When tetragonal ordered Hf0.4Zr0.4Ti0.2N (space group I4mm) is calculated with DFT (r2SCAN), the a-axis length is 3.184 Å, the c lattice constant is 22.57 Å, the mass density is 9.538 g cm⁻³, the mean NN distance is 2.206 Å and the shortest nearest-neighbor distance is 2.134 Å.

When triclinic CuSrBa (space group P1) is calculated with DFT-PBEsol, the a-axis length is 4.321 Å, the b-axis length is 7.436 Å and the c lattice constant is 8.032 Å.

When triclinic CaHBr2 (space group P-1) is calculated with hybrid DFT (HSE06), the a-axis length is 4.288 Å, the b-axis length is 7.430 Å and the c lattice constant is 10.06 Å.

We ran DFT (r2SCAN) on Ti substituting for Hf (site 2 of 3) in Hf3Ta2NbC6 (space group P3m1) (1 in 9) and found that its a-axis length is 3.207 Å, its c lattice constant is 15.71 Å, its avg. dopant–NN distance (6 neighbors) is 2.250 Å and its relative change in mean atomic volume is -0.969 %.

We ran DFT-PBEsol on a (001) film of Fe2NiSe4 (film thickness ~10 Å) and found that its a-axis length is 3.473 Å, its b-axis length is 12.05 Å, its mean NN distance is 2.304 Å and its out-of-plane distance between the outermost atoms is 9.958 Å.

We ran DFT-PBEsol on monoclinic Ni2PtFe6 (space group C2/m) and found that its a-axis length is 11.16 Å, its b-axis length is 3.561 Å and its c lattice constant is 5.575 Å.

We ran DFT (r2SCAN) on orthorhombic Al5GaP3Sb3 (space group Pmm2) and found that its a-axis length is 4.108 Å, its b-axis length is 12.42 Å, its c lattice constant is 5.769 Å, its mass density is 3.740 g cm⁻³, its mean NN distance is 2.460 Å and its mean Al–neighbor distance (4 nearest neighbors) is 2.506 Å.

We ran DFT-PBEsol on monoclinic Cu3AgCo3 (space group Cm) and found that its a-axis length is 4.437 Å, its b-axis length is 2.562 Å, its c lattice constant is 14.67 Å, its mass density is 9.516 g cm⁻³, its mean NN distance is 2.486 Å and its mean Ag–neighbor distance (12 nearest neighbors) is 2.652 Å.

We ran DFT (r2SCAN) on Hf substituting for Ti in Ti2Si3C5 (space group I-4m2) (1 in 10) and found that its a-axis length is 3.163 Å, its c lattice constant is 23.00 Å, its avg. dopant–NN distance (4 neighbors) is 2.124 Å and its relative change in mean atomic volume is 0.797 %.

We ran DFT (r2SCAN) on a palladium substitutional on iridium in orthorhombic AlNiIrY2 (space group Imm2) (x_Pd = 25%) and found that its a-axis length is 4.160 Å, its b-axis length is 8.484 Å, its c lattice constant is 5.537 Å, its avg. dopant–NN distance (10 neighbors) is 2.872 Å and its relative change in mean atomic volume is 0.498 %.

When Ru substituting for Ge in ZnGeO3 (space group Pnma) (1 in 8) is calculated with hybrid DFT (HSE06), the a-axis length is 5.089 Å, the b-axis length is 7.342 Å, the c lattice constant is 5.011 Å, the avg. dopant–NN distance (6 neighbors) is 1.977 Å and the relative change in mean atomic volume is 1.263 %.

We ran DFT (r2SCAN) on a tantalum substitutional on vanadium in scheelite-type lutetium orthovanadate (space group I4_1/a) (on 1 of 4 sublattice sites) and found that its a-axis length is 5.022 Å, its c lattice constant is 10.94 Å, its avg. dopant–NN distance (4 neighbors) is 1.864 Å and its relative change in mean atomic volume is 1.661 %.

When an antimony substitutional on mercury in tetragonal TlHg2LiS4 (space group I-42m) (on 1 of 8 sublattice sites) is calculated with DFT (r2SCAN), the a-axis length is 5.863 Å, the c lattice constant is 11.85 Å, the avg. dopant–NN distance (4 neighbors) is 2.654 Å and the relative change in mean atomic volume is 2.307 %.

We ran DFT (r2SCAN) on Ti substituting for V (site 4 of 7) in V15W (space group Cmmm) (3.33% Ti) and found that its a-axis length is 6.010 Å, its b-axis length is 8.490 Å, its c lattice constant is 8.492 Å, its avg. dopant–NN distance (8 neighbors) is 2.651 Å and its relative change in mean atomic volume is 0.872 %.

We ran DFT (r2SCAN) on Mo substituting for Ti (next to 12 Nb and 2 Ti) in Ti3Nb13 (space group Amm2) (1 in 6) and found that its a-axis length is 6.588 Å, its b-axis length is 9.328 Å, its c lattice constant is 9.258 Å, its avg. dopant–NN distance (14 neighbors) is 3.029 Å and its relative change in mean atomic volume is -0.432 %.

We ran DFT-PBEsol on trigonal ordered Cd0.5Hg0.5S (space group P3m1) and found that its a-axis length is 4.142 Å, its c lattice constant is 13.48 Å, its mass density is 6.254 g cm⁻³, its mean NN distance is 2.531 Å and its shortest nearest-neighbor distance is 2.524 Å.

We ran DFT (r2SCAN) on a cadmium substitutional on gold in monoclinic ordered K1.5Na0.5AuSb (space group Pm) (on 1 of 8 sublattice sites) and found that its a-axis length is 6.243 Å, its b-axis length is 6.310 Å, its c lattice constant is 6.762 Å, its avg. dopant–NN distance (2 neighbors) is 2.741 Å and its relative change in mean atomic volume is 0.618 %.

When rhombohedral GaY8Ge3Te4 (space group R-3m) is calculated with DFT (r2SCAN), the a-axis length is 8.460 Å and the c lattice constant is 21.49 Å.

When a platinum substitutional on palladium in monoclinic NiPdSr2As4 (space group Pm) (on 1 of 4 sublattice sites) is calculated with DFT (r2SCAN), the a-axis length is 4.486 Å, the b-axis length is 4.511 Å, the c lattice constant is 8.639 Å, the avg. dopant–NN distance (5 neighbors) is 2.515 Å and the relative change in mean atomic volume is 0.084 %.

When a palladium substitutional on mercury in cinnabar (mercury sulfide) (space group P3_221) (on 1 of 12 sublattice sites) is calculated with r²SCAN+rVV10, the a-axis length is 4.068 Å, the c lattice constant is 9.526 Å, the avg. dopant–NN distance (2 neighbors) is 2.356 Å and the relative change in mean atomic volume is -3.747 %.

When monoclinic ZnSeF (space group C2) is calculated with hybrid DFT (HSE06), the a-axis length is 8.495 Å, the b-axis length is 6.556 Å, the c lattice constant is 6.083 Å, the mass density is 3.962 g cm⁻³, the mean NN distance is 2.082 Å and the conventional-cell β is 126.1 °.

We ran DFT (r2SCAN) on monoclinic Ga2HgSe2Te2 (space group C2) and found that its a-axis length is 8.388 Å, its b-axis length is 11.27 Å and its c lattice constant is 5.996 Å.

We ran DFT (r2SCAN) on tetragonal InAg2Au (space group P4/mmm) and found that its a-axis length is 4.122 Å and its c lattice constant is 4.323 Å.

When a ruthenium substitutional on zirconium (site 2 of 2) in trigonal ordered Hf0.25Zr0.5Ti0.25N (space group P3m1) (on 1 of 8 sublattice sites) is calculated with DFT (r2SCAN), the a-axis length is 3.119 Å, the c lattice constant is 10.79 Å and the relative change in mean atomic volume is -0.355 %.

We ran DFT (r2SCAN) on Sr2RuPt3Ge4 (space group P-4m2) and found that its a-axis length is 4.306 Å and its c lattice constant is 10.41 Å.

When Mg substituting for Au in A15 Ta3Au (space group Pm-3n) (1 in 8) is calculated with DFT (r2SCAN), the a-axis length is 5.218 Å, the avg. dopant–NN distance (12 neighbors) is 2.872 Å and the relative change in mean atomic volume is 0.135 %.

We ran DFT (r2SCAN) on orthorhombic Al8Ir2Mo (space group Immm) and found that its a-axis length is 4.060 Å, its b-axis length is 7.442 Å and its c lattice constant is 10.96 Å.

When a zirconium substitutional on vanadium (site 2 of 2) in hexagonal InV4C2Sb (space group P-6m2) (on 1 of 16 sublattice sites) is calculated with DFT (r2SCAN), the a-axis length is 3.142 Å, the c lattice constant is 12.90 Å, the avg. dopant–NN distance (3 neighbors) is 2.229 Å and the relative change in mean atomic volume is 2.332 %.

When tetragonal AlFe2Si (space group P4/mmm) is calculated with DFT (r2SCAN), the a-axis length is 2.777 Å, the c lattice constant is 5.579 Å, the mass density is 6.434 g cm⁻³, the mean NN distance is 2.385 Å and the shortest nearest-neighbor distance is 2.359 Å.

We ran DFT-PBEsol on W substituting for Ta in TaVO5 (space group P4/n) (1 in 4) and found that its a-axis length is 6.769 Å, its c lattice constant is 3.986 Å, its avg. dopant–NN distance (6 neighbors) is 1.930 Å and its relative change in mean atomic volume is -0.622 %.

When a zinc substitutional on gallium in tetragonal GaRh2CaGe (space group I4mm) (on 1 of 5 sublattice sites) is calculated with DFT (r2SCAN), the a-axis length is 4.203 Å, the c lattice constant is 10.17 Å, the avg. dopant–NN distance (5 neighbors) is 2.511 Å and the relative change in mean atomic volume is -0.100 %.

We ran DFT (r2SCAN) on a tellurium substitutional on antimony (next to 1 Mo, 1 P and 2 W) in monoclinic ordered W0.5Mo0.5PSb (space group Cm) (x_Te = 8.33%) and found that its a-axis length is 12.04 Å, its b-axis length is 3.290 Å, its c lattice constant is 5.448 Å, its avg. dopant–NN distance (4 neighbors) is 2.724 Å and its relative change in mean atomic volume is 0.207 %.